First-principles data

the BaAu2SnS4(010) surface [No. 23] (11.5 Å film) was studied in HSE06, where its electron affinity χ equals 4.06 eV.
the ordered In0.5Al0.5As0.5Sb0.5(100) surface [No. 59] (12.5 Å film) was studied in PBEsol (remark: doubtful), where its average DOS within approximately ±0.2 eV of the Fermi level equals 0.346 states/eV per atom.
Within MEAM (force field), MnFe2CoNi2 [No. 99] is found to have a bulk modulus K of 181 GPa.
Within LDA, CsInBr3 [No. 225] (remark: doubtful: it includes the strain energy of another functional's geometry) is found to have a formation energy of -1.53 eV atom⁻¹.
Within HSE06, the Ni4Cu5(110) surface [No. 139] (10.5 Å film) is found to have a calculated energy gap of 0.00 eV.
ordered PbS0.4Se0.2Te0.4 [No. 12] was studied in LDA, where its calculated smallest valence-to-conduction band gap at the same k-point equals 0.528 eV.
the GaI2(100) surface [No. 5] (12.4 Å film) was studied in HSE12s, where its calculated energy gap equals 3.40 eV.
A neutral H interstitial defect (H(i)) in Cu2HgO4 [No. 141] (28-atom cell, from the pure elements) was studied in HSE06 (remark: doubtful: it includes the strain energy of another functional's geometry), where its energy of formation equals -0.67 eV.
RuNi3InSi7 [No. 36] (far pair) was studied in PET-MAD-S 1.6 (machine-learned potential), where its defect–defect interaction energy (negative if attractive) equals -0.171 eV.
Within optB88-vdW, the Sc2HfIr2(11-20) surface [No. 164] (8.9 Å film) is found to have a work function φ of 4.00 eV.
A slab model of the (100) surface of SrScSn (about 7 Å thick (on the ordered crystal's own axes), with Mn for the outermost Sc) was studied in HSE06, where its net magnetization equals 1.00 μB/atom.
U2PN2 [No. 164] was studied in PBEsol, where its average DOS within approximately ±0.4 eV of the Fermi level equals 1.761 states/eV per atom, its spin polarization P close to the Fermi level equals 26.83 % and its highest spin magnetic moment among all atomic sites equals 0.506 Bohr magnetons. Measurements on it find an ordered moment of 1.7 μB (for U, 4.2 K).
Within optB86b-vdW, Mg3Pd3In [No. 166] is found to have an average DOS within approximately ±0.4 eV of the Fermi level of 0.360 states/eV per atom.
Within HSE06, a slab model of the (010) surface of LaYIrGa (about 10 Å thick (on the ordered crystal's own axes), with Al for the outermost Ga) is found to have a calculated energy gap of 0.00 eV.
the ordered TlBr0.8I0.2(100) surface [No. 12] (13.5 Å film) was studied in HSE06, where its calculated energy gap equals 3.23 eV.
Within r2SCAN, a neutral Ru-on-Y antisite (RuY) (next to 6 Rh and 2 Ru) in Y6RuRh5 [No. 65] (36-atom cell) is found to have an average DOS within approximately ±0.4 eV of the Fermi level of 0.552 states/eV per atom.
Hg-site Cu (CuHg) in Hg2Zn5Se7 [No. 44] (1 in 4) was studied in HSE06 (remark: doubtful: it includes the strain energy of another functional's geometry), where its substitution energy equals 0.82 eV.
the CuIn3(110) surface [No. 11] (7.1 Å film) was studied in optPBE-vdW (remark: doubtful: it includes the strain energy of another functional's geometry), where its surface energy per unit area equals 0.55 J/m².
Within r2SCAN, the V2Au(001) surface [No. 12] (11.8 Å film) is found to have a work function φ of 4.59 eV.
Within HSE06, the Zr4CuGa(101) surface [No. 124] (8.1 Å film) is found to have an average DOS within approximately ±0.2 eV of the Fermi level of 0.702 states/eV per atom.
Ag3PO3 [R3c] was studied in MACE-MPA-0 (machine-learned potential), where its bulk modulus K equals 72 GPa.
Hf5In [No. 123] was studied in PET-OMat-S (machine-learned potential), where its lowest Γ-point phonon frequency excluding acoustic modes (imaginary reported as negative) equals 47.33 cm⁻¹.
Within PBEsol, Hf3Zr3CoAl2 [P-62m] is found to have a volume per atom of 19.2 Å³/atom.
Within PET-OMAD-S (machine-learned potential), Zn substituting for Si in A15 W3Si [Pm-3n] (1 in 8) is found to have a substitution energy of 1.17 eV.